PBEsol gives YNiSi (space group P-6m2) (wavelength: 633, thickness: 10) a smallest principal plasma frequency ħω_p of 4.68 eV, a plasma frequency anisotropy ω_p,mid/ω_p,max along the principal axes of 0.86, a reflectivity R(λ = 633 nm) of 59 %, a plasmonic figure of merit −ε′/ε″ at 633 nm of 0.52, a lightness index L* of 79 and an a* (redness/greenness) of -4.
r2SCAN gives Tl4CaF6 (space group R-3, No. 148) a formation energy of -2.48 eV per atom.
r2SCAN predicts that SrOsO3 (space group Pnma, No. 62) has a photon-energy span of the optically clear window above the lowest-lying plasmon mode of 0.12 eV, a photon-energy span of the hyperbolic band of 0.00 eV, a C* of 2, a lightness index L* of 45, an a* (redness/greenness) of -2 and a yellowness (b*) of 0.00.
r2SCAN, of the electrons alone, at long wavelengths gives Rb3LuF6 (space group P21/c, No. 14) an index of refraction (n) of 1.418 and a birefringence of 0.005.
r2SCAN gives Na4Nb3SbO12 (space group R3c) a static dielectric constant of 42.0.
HSE06 gives LaCd2SbO6 (space group Cm, No. 8) a calculated direct gap E_g^dir of 3.14 eV and a mass density of 7.16 g/cc.
r2SCAN gives AgHg (space group P-6m2, No. 187) a formation energy of 0.05 eV per atom.
r2SCAN predicts that ZnCN2 (space group R-3m, No. 166) has a mass density of 4.13 g/cc, a formation energy ΔE_cp relative to the most competing phases of 52 meV per atom and an E_coh of 4.76 eV per atom.